Simulation summary

1. LuScC [R-3m], O as a dilute alloying solute: r2SCAN meta-GGA solution energy of O on the C site -6.53 eV, ΔH_sol(O on C site) at saturation 0.32 eV, O_C defect relaxation volume ΔV_rel -7.5 Å^3
2. TaTcC2 [Imm2], O as a dilute alloying solute: r2SCAN meta-GGA solution energy of O on the C site -2.70 eV, ΔH_sol(O on C site) at saturation 1.07 eV, O_C defect relaxation volume ΔV_rel -0.4 Å^3
3. Na3C2As [R-3m], O as a dilute alloying solute: r2SCAN meta-GGA solution energy of O on the C site 3.19 eV, ΔH_sol(O on C site) at saturation 6.56 eV, O_C defect relaxation volume ΔV_rel -1.6 Å^3
4. Sc3CoC4 [Immm], O as a dilute alloying solute: r2SCAN meta-GGA solution energy of O on the C site -2.83 eV, ΔH_sol(O on C site) at saturation 3.40 eV, O_C defect relaxation volume ΔV_rel -1.3 Å^3
5. Re4RuC3 [P-6m2], O as a dilute alloying solute: r2SCAN meta-GGA solution energy of O on the C site -1.16 eV, ΔH_sol(O on C site) at saturation 1.25 eV, O_C defect relaxation volume ΔV_rel 2.4 Å^3
6. ScZrC [Imma], O as a dilute alloying solute: r2SCAN meta-GGA solution energy of O on the C site -6.39 eV, ΔH_sol(O on C site) at saturation 0.46 eV, O_C defect relaxation volume ΔV_rel -4.8 Å^3
7. Sc4Ti2C5 [C2/m], O as a dilute alloying solute: r2SCAN meta-GGA solution energy of O on the C site -7.11 eV, ΔH_sol(O on C site) at saturation -0.31 eV, O_C defect relaxation volume ΔV_rel -3.9 Å^3
8. KIn3C2 [Immm], dilute O solute: r2SCAN meta-GGA solution energy of O on the C site 2.81 eV, ΔH_sol(O on C site) at saturation 6.26 eV, O_C defect relaxation volume ΔV_rel 0.6 Å^3
9. Sc3TaC4 [Pm-3m], O as a dilute alloying solute: r2SCAN meta-GGA solution energy of O on the C site -8.22 eV, ΔH_sol(O on C site) at saturation -1.73 eV, O_C defect relaxation volume ΔV_rel -3.1 Å^3
10. TaNb5C6 [P63/mcm], O as a dilute alloying solute: r2SCAN meta-GGA solution energy of O on the C site -3.01 eV, ΔH_sol(O on C site) at saturation 0.73 eV, O_C defect relaxation volume ΔV_rel 0.4 Å^3
11. Sc3Ti13C8 [P-3m1], O as a dilute alloying solute: r2SCAN meta-GGA solution energy of O on the C site -6.02 eV, ΔH_sol(O on C site) at saturation 0.52 eV, O_C defect relaxation volume ΔV_rel -2.4 Å^3
12. Sc2GaC [P63/mmc], dilute O solute: r2SCAN meta-GGA solution energy of O on the C site -6.30 eV, ΔH_sol(O on C site) at saturation -0.13 eV, O_C defect relaxation volume ΔV_rel -9.6 Å^3
13. Sc3TiC2 [R-3m], O as a dilute alloying solute: r2SCAN meta-GGA solution energy of O on the C site -7.01 eV, ΔH_sol(O on C site) at saturation -0.16 eV, O_C defect relaxation volume ΔV_rel -5.9 Å^3
14. ScHf3C4 [R-3m], O as a dilute alloying solute: r2SCAN meta-GGA solution energy of O on the C site -6.76 eV, ΔH_sol(O on C site) at saturation -0.27 eV, O_C defect relaxation volume ΔV_rel -2.5 Å^3
15. Lu4TaC4 [C2/m], O as a dilute alloying solute: r2SCAN meta-GGA solution energy of O on the C site -6.92 eV, ΔH_sol(O on C site) at saturation -0.31 eV, O_C defect relaxation volume ΔV_rel -2.6 Å^3
16. VMoC [Pca21], dilute O solute: r2SCAN meta-GGA solution energy of O on the C site -2.02 eV, ΔH_sol(O on C site) at saturation 1.82 eV, O_C defect relaxation volume ΔV_rel -0.5 Å^3